DFT results

Compound; Case; Functional; Remark; Result
Si–H cleavage of SiHF2-H by F⁻ (in water); 3 further explicit waters, etchant at 1 mol/L, associative path; DLPNO-CCSD(T)/CBS//B3LYP-D4 plus ωB97M-V/SMD solvation; this method missed its lab check; "G(reactant complex) − G(separated reactants) at 25 °C 28.4 kJ/mol; free energy of the adduct intermediate relative to the isolated reactants at 25 °C -14.8 kJ/mol; Gibbs energy of the second transition state relative to the separated reactants (Si-O forms, Si-H breaks and 3 H transfers, 25 °C) 92.0 kJ/mol; ΔG(separated reactants → product complex) at 25 °C -110.2 kJ/mol"
the aqueous cleavage of the Si-O bond of Si(OH)F2-OSiH3 (a cluster model of SiO2) by HF2⁻; 6 further explicit waters, etchant at 1 mol/L, associative path; ωB97M-V/C-PCM//B3LYP-D4; this method missed its lab check; "G(reactant complex) − G(separated reactants) at 25 °C 18.5 kJ/mol; free energy of the Si–F bond-forming transition state TS1 relative to the isolated reactants at 25 °C 25.1 kJ/mol; free-energy difference at 25 °C (first intermediate, an adduct, minus separated reactants) -0.6 kJ/mol; ΔG‡ of TS2 (Si–F bond making with H transfer, 25 °C) measured from the separated reactants 35.0 kJ/mol; Gibbs free energy of the second intermediate (adduct) relative to the separated reactants at 25 °C 9.0 kJ/mol; G_rel of the 3rd intermediate (adduct, T = 25 °C, zero at isolated reactants) -1.2 kJ/mol"